DFT results

Fe2YBaO5 (space group P4/mmm, No. 123) by r2SCAN+U => distance to the next valence band of its spin 1.48 eV
VCaBaF7 (space group P21/c, No. 14) by r2SCAN+U => distance to the next valence band of its spin 0.00 eV, distance to the valence top of the other spin 2.79 eV